DFT results

Within HSE, a defect pair of carbon incorporated on the oxygen sublattice and zirconium incorporated on the hafnium sublattice (CO–ZrHf) in baddeleyite-type hafnia (charge +1, spin 1/2, on the O site with 3 Hf at a mean 2.08 Å, about C1 symmetry, nucleus: O with 3 Hf at 2.04 to 2.10 Å, 2.75 Å from the atom with the most spin) is found to have a site-projected net spin of p character (PAW sphere) of 0.021 electrons.